{"formula": "La_Hf–V_O complex at the 180° (010) domain wall in orthorhombic Pca2_1 HfO₂", "case": "with the tetragonal pattern reversed and the polar layers in register, which is locally Pbca, charge +1, defect at (0, 0, 0) and (0.25, -0.25, 0.25) of the non-polar parent's cell, 3-fold O site, one defect per 53 Å² of wall, wall moving with oxygen staying in its cation tetrahedron", "xc": "r2SCAN+rVV10", "remark": "not checked against measurements", "domain-wall propagation barrier in the absence of the defect, at equal wall area [eV]": 2.124}
{"formula": "Y on the Hf sublattice at the 180° domain boundary on (010) in polar orthorhombic HfO₂ (Pca2_1, No. 29)", "case": "with the tetragonal pattern kept and the polar layers in register, at -1% biaxial strain across the polar axis, charge -1, defect at (0, 0, 0) of the non-polar parent's cell, one defect per 53 Å² of wall, wall moving with oxygen staying in its cation tetrahedron", "xc": "r2SCAN+rVV10", "remark": "not checked against measurements", "domain-wall propagation barrier in the absence of the defect, at equal wall area [eV]": 0.213}
{"formula": "Mg_Ga substitutional defect at the 180° DW on (213̄0) in wz-GaN", "case": "an IDB* broken by a kink at every 2.5 cells, which steps forward by shifting these kinks along, carrying one defect of charge -1 on every 87 Å² of wall", "xc": "r2SCAN on r2SCAN+rVV10 geometries", "remark": "not checked against measurements", "domain-wall propagation barrier in the absence of the defect, at equal wall area [eV]": 1.135}
{"formula": "Fe in place of Ti paired with a vacancy of O at the head-to-tail 90° domain wall on (101) in tetragonal PbTiO3", "case": "charge +1, defect at (0.5, 0.5, 0.5) and (0.5, 0.5, 0) of the non-polar parent's cell, one defect per 89 Å² of wall", "xc": "r2SCAN on r2SCAN+rVV10 geometries", "remark": "not checked against measurements; a lower bound", "domain-wall propagation barrier in the absence of the defect, at equal wall area [eV]": 0.047}
{"formula": "proton bound to oxygen at the 180-degree domain wall on (010) in polar orthorhombic (Pca21) Hf₀.₅Zr₀.₅O₂", "case": "DW with no tetragonal-mode reversal or polar-layer shift, alternating (001) cation planes, charge state +1, 3-coordinate O site at (0.25, 0.75, 0.25) of the nonpolar parent, 53 Å² of DW per defect, DW migration with O kept inside its cation tetrahedron", "xc": "r2SCAN on r2SCAN+rVV10 geometries", "remark": "not checked against measurements", "domain-wall propagation barrier in the absence of the defect, at equal wall area [eV]": 0.158}
{"formula": "Ta_Al substitutional defect at the 180° DW on (213̄0) in wz-AlN", "case": "an IDB* broken by a kink at every 2.5 cells, which steps forward by shifting these kinks along, carrying one defect of charge +2 on every 82 Å² of wall", "xc": "r2SCAN on r2SCAN+rVV10 geometries", "remark": "not checked against measurements", "domain-wall propagation barrier in the absence of the defect, at equal wall area [eV]": 1.027}
{"formula": "Hf_Ga substitutional defect at the 180° DW on (101̄0) in wz-GaN", "case": "IDB*-type inversion domain wall (zigzag), defect in the +1 charge state, areal defect density 1/99 Å⁻², flat-wall migration", "xc": "r2SCAN+rVV10", "remark": "not checked against measurements", "domain-wall propagation barrier in the absence of the defect, at equal wall area [eV]": 3.439}
{"formula": "F on the O sublattice at the 180° domain boundary on (100) in polar orthorhombic HfO₂ (Pca2_1, No. 29)", "case": "with the tetragonal pattern reversed and the polar layers in register, charge +1, defect at (0.25, 0.75, 0.25) of the non-polar parent's cell, 3-fold O site, one defect per 51 Å² of wall, wall moving with oxygen crossing the cation plane", "xc": "PBEsol on r2SCAN+rVV10 geometries", "remark": "not checked against measurements", "domain-wall propagation barrier in the absence of the defect, at equal wall area [eV]": 0.103}